First-principles data

[DFT (r2SCAN)] Ba4Hf2C2O7 (P4/mmm): E_form = -2.78 eV per atom